At the LAK + Landauer transport level, N at the Σ17 (410) symmetric tilt grain boundary about [001] in fcc Cu (at interstitial sites, 1.26 atoms nm⁻² of solute) (remark: the same calculation in r2SCAN missed its lab check on pure metals' clean boundaries; may not be converged) shows a solute-induced increase in specific grain boundary resistance of 0.185 fΩ m², a Sharvin-corrected specific resistance of 0.318 fΩ m², a mean electron reflectance of 26.5 % and an area-normalized Landauer conductance of 0.8331 ×10¹⁵ S/m².

According to PBEsol + Landauer transport, B at the Σ9 (221)[1$\bar{1}$0] symmetric tilt boundary in body-centred cubic W (on W sites, solute coverage 1.11 atoms/nm²) (remark: the same calculation in r2SCAN missed its lab check on pure metals' clean boundaries; may not be converged) has a solute-induced increase in specific grain boundary resistance of 0.12 fΩ m², a Sharvin-corrected specific resistance of 1.80 fΩ m², a mean electron reflectance of 62.3 % and an area-normalized Landauer conductance of 0.3460 ×10¹⁵ S/m².

According to PBEsol + Landauer transport, bcc Mo asymmetric Σ75 (3 $\bar{4}$ 0)/(2 $\bar{1}$1 10) GB, 52.2° misorientation, with interstitial S (site no. 85 of 93 in order of increasing energy from a machine-learning potential, 0.67 solutes per nm²) (remark: the same calculation in r2SCAN missed its lab check on pure metals' clean boundaries; the solute changed the boundary's structure) has a solute-induced increase in specific grain boundary resistance of 0.099 fΩ m², a Sharvin-corrected specific resistance of 1.01 fΩ m², a R̄ (incident from (3 $\bar{4}$ 0) grain) of 55.3 %, a R̄ (incident from (2 $\bar{1}$1 10) grain) of 54.7 % and an area-normalized Landauer conductance of 0.5471 ×10¹⁵ S/m².

At the LDA + Landauer transport level, Mn solute at the Σ7(0001) twist GB in hcp Ru (on Ru sites, solute coverage 2.26 atoms/nm²) (remark: the same calculation in r2SCAN missed its lab check on pure metals' clean boundaries; the functionals differ widely on the added resistance; what a magnetic solute adds depends strongly on the functional; may not be converged) shows a solute-induced increase in specific grain boundary resistance of 0.045 fΩ m², a Sharvin-corrected specific resistance of 0.667 fΩ m², a mean electron reflectance of 52.9 % and an area-normalized Landauer conductance of 0.7927 ×10¹⁵ S/m².

At the r²SCAN + Landauer transport level, Ta on the Ti sublattice at the (131) twin in C54 TiSi$_2$ (2.74 solute atoms nm⁻², cell setting with a shortest and c longest) (remark: this method missed its lab check on pure metals' clean boundaries; the solute hardly binds there; the solute's site lies off the boundary plane; may not be converged) shows a solute-induced increase in specific grain boundary resistance of 0.11 fΩ m², a Sharvin-corrected specific resistance of 2.06 fΩ m², a mean electron reflectance of 56.2 % and an area-normalized Landauer conductance of 0.2732 ×10¹⁵ S/m².

According to LAK + Landauer transport, asymmetric CSL boundary of fcc Ir with an O interstitial, Σ75, 52.2°, (3 $\bar{4}$ 0)/(2 $\bar{1}$1 10) (site no. 120 of 132 in order of increasing energy from a machine-learning potential, 0.9 solutes per nm²) (remark: the same calculation in r2SCAN missed its lab check on pure metals' clean boundaries) has a solute-induced increase in specific grain boundary resistance of 0.061 fΩ m², a Sharvin-corrected specific resistance of 0.677 fΩ m², a R̄ (incident from (3 $\bar{4}$ 0) grain) of 57.7 %, a R̄ (incident from (2 $\bar{1}$1 10) grain) of 57.0 % and an area-normalized Landauer conductance of 0.8476 ×10¹⁵ S/m².

At the LAK + Landauer transport level, Mg substituting for Al at the (112)[1-10] symmetric tilt grain boundary in θ-CuAl2 (1.21 solute atoms per nm²) (remark: the same calculation in r2SCAN missed its lab check on pure metals' clean boundaries; may include another fault beside the boundary; a lower structure may exist; may not be converged) shows a solute-induced increase in specific grain boundary resistance of 0.022 fΩ m², a Sharvin-corrected specific resistance of 0.635 fΩ m², a mean electron reflectance of 38.2 % and an area-normalized Landauer conductance of 0.6019 ×10¹⁵ S/m².

According to r²SCAN + Landauer transport, RuAl (CsCl-type) Σ7(321)[$\bar{1}$11] STGB with W substituted for Ru (number of solute atoms per unit GB area = 1.0 nm⁻²) (remark: this method missed its lab check on pure metals' clean boundaries; may not be converged) has a solute-induced increase in specific grain boundary resistance of -0.010 fΩ m², a Sharvin-corrected specific resistance of 1.10 fΩ m², a mean electron reflectance of 60.2 % and an area-normalized Landauer conductance of 0.5446 ×10¹⁵ S/m².

At the r²SCAN + Landauer transport level, Co at the Σ9 (221)[1$\bar{1}$0] symmetric tilt grain boundary in fcc Rh (on Rh sites, solute coverage 4.62 atoms/nm²) (remark: this method missed its lab check on pure metals' clean boundaries; the functionals differ widely on the added resistance; what a magnetic solute adds depends strongly on the functional; may not be converged) shows a solute-induced increase in specific grain boundary resistance of 0.067 fΩ m², a Sharvin-corrected specific resistance of 0.472 fΩ m², a mean electron reflectance of 51.6 % and an area-normalized Landauer conductance of 1.093 ×10¹⁵ S/m².

At the r²SCAN + Landauer transport level, substitutional Ru on Ni sites at the Σ3 (111)[1$\bar{1}$0] STGB in CsCl-structured NiAl (number of solute atoms per unit GB area = 1.76 nm⁻²) (remark: this method missed its lab check on pure metals' clean boundaries; may not be converged) shows a solute-induced increase in specific grain boundary resistance of 0.109 fΩ m², a Sharvin-corrected specific resistance of 0.809 fΩ m², a mean electron reflectance of 46.6 % and an area-normalized Landauer conductance of 0.5766 ×10¹⁵ S/m².